AlSb:Ge (F-43m, N_Ge = 5.4×10²⁰ cm⁻³, 3.12% of Sb sites), periodic array of neutral dopants, at the undoped r2SCAN+rVV10 lattice | r²SCAN (remark: the same calculation in HSE06 missed its lab check) | relative change in the optical effective mass due to spin-orbit coupling for the undoped host at the same hole density in the rigid-band approximation 23 %
2H-CdSe (P6₃mc) doped with Al at 6.25% of the Cd sites (1.1×10²¹ Al per cm³), periodic array of neutral dopants, at the undoped r2SCAN+rVV10 lattice | r²SCAN (remark: the same calculation in HSE06 missed its lab check) | spin-orbit correction to the optical effective mass m*_opt in a rigid-band model of the pristine host at equal electron density 0.0 %
cubic ZnS (F-43m) doped with Cl on 1.56% of the S sites (4.0×10²⁰ cm⁻³), periodic array of neutral dopants, at the undoped r2SCAN lattice | r²SCAN (remark: the same calculation in HSE06 missed its lab check) | spin-orbit correction to the optical effective mass m*_opt in a rigid-band model of the pristine host at equal electron density 0.0 %
1.4×10²¹ cm⁻³ Se-doped GaAlAs2 (P-4m2 host, As-site dopant fraction 6.25%), ordered alloy, periodic array of neutral dopants, at the undoped r2SCAN lattice | r²SCAN (remark: the same calculation in HSE06 missed its lab check) | spin-orbit correction to the optical effective mass m*_opt in a rigid-band model of the pristine host at equal electron density 0.0 %
P-4m2 phase of Si3Ge with beryllium substituted for 6.25% of its germanium atoms (7.5×10²⁰ dopants per cm³), ordered alloy, periodic array of neutral dopants, at the undoped r2SCAN lattice | r²SCAN (remark: the same calculation in HSE06 missed its lab check) | relative change in the optical effective mass due to spin-orbit coupling for the undoped host at the same hole density in the rigid-band approximation 2 %
ZnSe:In (F-43m, N_In = 3.4×10²⁰ cm⁻³, 1.56% of Zn sites), periodic array of neutral dopants, at the undoped r2SCAN lattice | r²SCAN (remark: the same calculation in HSE06 missed its lab check) | spin-orbit correction to the optical effective mass m*_opt in a rigid-band model of the pristine host at equal electron density 0.0 %
In2O3 (Ia-3) with Br on 1.04% of the O sites (4.8×10²⁰ cm⁻³), periodic array of neutral dopants, at the undoped r2SCAN lattice | r²SCAN (remark: the same calculation in HSE06 missed its lab check) | spin-orbit correction to the optical effective mass m*_opt in a rigid-band model of the pristine host at equal electron density 0.0 %
Ca-doped InAs (F-43m, 6.25% of In sites substituted, 1.1×10²¹ cm⁻³), periodic array of neutral dopants, at the undoped r2SCAN+rVV10 lattice | r²SCAN (remark: the same calculation in HSE06 missed its lab check) | relative change in the optical effective mass due to spin-orbit coupling for the undoped host at the same hole density in the rigid-band approximation 20 %
MoTe2 (2H polytype, P63/mmc) containing 4.1×10²⁰ V atoms per cm³ on 3.12% of its Mo lattice sites, bulk layered crystal, periodic array of neutral dopants, at the undoped r2SCAN+rVV10 lattice | r2SCAN on r2SCAN+rVV10 geometries (remark: the same calculation in HSE06 missed its lab check) | relative change in the optical effective mass due to spin-orbit coupling for the undoped host at the same hole density in the rigid-band approximation -12 %
Ia-3 In2O3 containing 1.9×10²¹ I atoms/cm³ in place of 4.17% of the O atoms, periodic array of neutral dopants, at the undoped r2SCAN lattice | r²SCAN (remark: the same calculation in HSE06 missed its lab check) | spin-orbit correction to the optical effective mass m*_opt in a rigid-band model of the pristine host at equal electron density 0.0 %
zinc-blende SiC (3C, F-43m) with 3.12% S substitution on the C sublattice (1.5×10²¹ dopants/cm³), periodic array of neutral dopants, at the undoped r2SCAN lattice | r²SCAN (remark: the same calculation in HSE06 missed its lab check) | spin-orbit correction to the optical effective mass m*_opt in a rigid-band model of the pristine host at equal electron density 0.0 %